Simulation summary

At the r2SCAN+rVV10 level, initially bare Si(100), with buckled dimers (p(2×2)), after adsorbing 0.8 HCl per nm² (1.18 nm² cell) (remark: this method missed its lab check on level shifts) shows a highest occupied level of the slab (relative to vacuum) of -5.44 eV and a lowest unoccupied level of the slab (relative to vacuum) of -4.89 eV.
At the r2SCAN+rVV10 level, the etch step (*N)SiF3 + H2O(g) → *NH + SiF3(OH)(g) (H2O breaking the last Si-N back bond; once the site has reacted with 2 HF) on a-Si3N4 (4.3 F nm⁻², 4.3 NH nm⁻²) (reaction site: Si, initial bonds to F: 1.57, 1.57 and 1.58 Å, to N: 1.68 Å, bond broken: 1.68 Å, cell area: 1.16 nm²) (remark: its edge-sharing tetrahedra may be unusually reactive; one patch of a glass that a learned potential made; one site of one small amorphous model; the reference surface relaxed to a lower form; the surface is metastable, as it has a lower form) shows a highest occupied level of the slab (after the step, with any gaseous product gone, relative to vacuum) of -5.73 eV, a lowest unoccupied level of the slab (after the step, with any gaseous product gone, relative to vacuum) of -1.58 eV and a change in the cell's outward dipole (after the step, with any gaseous product gone, from the surface before the step) of 0.41 e Å.
According to r2SCAN+rVV10, the etch step (*Ge)2(*GeCl)GeCl + HF(g) → (*Ge)2(*GeCl)GeF + HCl(g) (HF replacing Cl) on Cl-Ge(100) surface (2×1, 1 Cl on each dimer atom) (simulation cell of 1.28 nm²) (remark: its k-points omit Γ, so the gap may be too wide) has a highest occupied level of the slab (before the step, relative to vacuum) of -6.41 eV, a lowest unoccupied level of the slab (before the step, relative to vacuum) of -5.10 eV and a highest occupied level of the slab (after the step, with any gaseous product gone, relative to vacuum) of -6.49 eV.
At the r2SCAN+rVV10 level, initially bare wurtzite ZnO(10-10) with 1.5 O/nm² each replaced by 2 Cl (surface area of 1.34 nm² per cell) shows a highest occupied level of the slab (relative to vacuum) of -6.46 eV and a lowest unoccupied level of the slab (relative to vacuum) of -5.14 eV.
At the r2SCAN+rVV10 level, an inhibitor layer of butanethiol (bound by BuSH + F* → C4H9S* + HF) on amorphous HfO2 slab terminated by 6.7 F per nm² (0.8 molecules per nm² in a 1.19 nm² surface cell) (remark: one patch of a glass that a learned potential made; sensitive to the site; the slab has a lower form; this layer may not form) shows a highest occupied level of the slab (relative to vacuum) of -6.76 eV and a lowest unoccupied level of the slab (relative to vacuum) of -2.40 eV.
According to r2SCAN+rVV10, an inhibitor layer of acetic acid (bound by AcOH + OH* → C2H3O2* + H2O) on amorphous SiO2 with 4.1 OH/nm² (0.7 molecules per nm² in a 1.45 nm² surface cell) (remark: one patch of a glass that a learned potential made; the slab has a lower form) has a highest occupied level of the slab (relative to vacuum) of -7.91 eV and a lowest unoccupied level of the slab (relative to vacuum) of -1.93 eV.
According to r2SCAN+rVV10, the reaction H2O(g) + H* → OH* + H2(g) (exchange with a surface group; the molecule's H atom bonds to the surface group's H atom, and the rest of the molecule stays on the surface) at a surface Ga atom on otherwise clean GaN(11-20) (in-plane supercell area of 1.14 nm²) (remark: its k-points omit Γ, so the gap may be too wide) has a highest occupied level of the slab (before the step, relative to vacuum) of -5.74 eV, a lowest unoccupied level of the slab (before the step, relative to vacuum) of -3.07 eV and a highest occupied level of the slab (after the step, with any gaseous product gone, relative to vacuum) of -6.09 eV.
According to r2SCAN+rVV10, the etch step (*C)3SiH + CF3(g) → (*C)3Si• + CHF3(g) (CF3• taking H) on (0001)-oriented 4H-SiC in which every outermost silicon atom carries one hydrogen atom (simulation cell of 0.98 nm²) (remark: on the hexagonally stacked one of this polytype's two terraces) has a highest occupied level of the slab (before the step, relative to vacuum) of -6.13 eV, a lowest unoccupied level of the slab (before the step, relative to vacuum) of -3.29 eV and a change in the cell's outward dipole (at the transition state, from the surface before the step) of -0.14 e Å.
At the r2SCAN+rVV10 level, an inhibitor layer of aniline (bound by aniline + OH* → C6H6N* + H2O) on amorphous Al2O3 with 7.2 OH/nm² (0.9 molecules per nm² in a 1.11 nm² surface cell) (remark: one patch of a glass that a learned potential made; the slab has a lower form) shows a highest occupied level of the slab (relative to vacuum) of -4.78 eV and a lowest unoccupied level of the slab (relative to vacuum) of -2.39 eV.
According to r2SCAN+rVV10, the reaction AlCH3(g) → AlCH3* (adsorption of a growth species) on bare AlN (11-20) surface (in-plane supercell area of 1.07 nm²) (remark: its k-points omit Γ, so the gap may be too wide) has a highest occupied level of the slab (before adsorption, relative to vacuum) of -6.05 eV, a lowest unoccupied level of the slab (before adsorption, relative to vacuum) of -2.03 eV, a highest occupied level of the slab (with the molecule adsorbed, relative to vacuum) of -4.94 eV and a lowest unoccupied level of the slab (with the molecule adsorbed, relative to vacuum) of -2.21 eV.
According to r2SCAN+rVV10, the Si0.5Ge0.5(100)-(2×1):H surface (one H on each dimer atom) with 1.6 O per nm² then adsorbed (surface area of 1.23 nm² per cell) (remark: a rebuilt layer, which a real surface needn't reach; one random arrangement of the alloy; this method missed its lab check on level shifts) has a highest occupied level of the slab (relative to vacuum) of -5.11 eV and a lowest unoccupied level of the slab (relative to vacuum) of -3.54 eV.
According to HSE06//r2SCAN+rVV10, the (-111) surface of monoclinic ZrO2, bare at first, after ligand exchange of 3.0 O per nm² at a ratio of 2 Cl per O (surface area of 1.33 nm² per cell) has a highest occupied level of the slab (relative to vacuum) of -8.25 eV and a lowest unoccupied level of the slab (relative to vacuum) of -3.79 eV.
According to r2SCAN+rVV10, a full inhibitor layer of butylphosphonic acid (bound by BuPO3H2 + OH* → PC4H10O3* + H2O) on amorphous TiO2 with 4.1 OH/nm² (3.4 molecules per nm² in a 1.46 nm² surface cell) (remark: one patch of a glass that a learned potential made) has a highest occupied level of the slab (relative to vacuum) of -6.99 eV and a lowest unoccupied level of the slab (relative to vacuum) of -3.87 eV.
At the r2SCAN+rVV10 level, ZrF4 in amorphous form (surface area of 1.39 nm² per cell) (remark: one site of one small amorphous model) shows a highest occupied level of the slab (relative to vacuum) of -10.66 eV and a lowest unoccupied level of the slab (relative to vacuum) of -5.09 eV.